r²SCAN+D3(BJ) predicts that CI2Sc2 (P-3m1, No. 164) has a computed band gap of 0.32 eV.
LDA (VWN) gives GaRh (P213, No. 198) a computed band gap of 0.00 eV.
r2SCAN gives HfO4Sn (Pm, No. 6) (remark: doubtful: the cells may differ in a second way, such as a distortion that only some of them made, so their differences needn't come from the stated change) a computed band gap of 2.75 eV.
r2SCAN predicts that Na3NbO8 (I-42m, No. 121) has a computed band gap of 3.25 eV.